| formula | method | remark | result |
|---|---|---|---|
| coplanar O_S–V_S defect pair in 2D 2H-MoS2 (free-standing monolayer) | rev-vdW-DF2 | a lower bound, as the guest's own compounds aren't counted; not checked against measurements | neutral-state formation energy, Mo-rich, relative to O2 gas for O -1.23 eV; neutral-state formation energy, S-rich, relative to O2 gas for O 1.44 eV |
| Mo_W with an adjacent Se vacancy in freestanding single-layer 2H-WSe2 | r2SCAN+rVV10 | not checked against measurements | formation energy when neutral (from bcc Mo, bcc W and solid Se) 2.49 eV |
| Te on S's site in free-standing monolayer 2H-WS2 | r2SCAN+rVV10 | a lower bound, as the guest's own compounds aren't counted; not checked against measurements | E_form (neutral, W-rich, solid Te reservoir) 0.10 eV; E_form (neutral, S-rich, solid Te reservoir) 1.37 eV |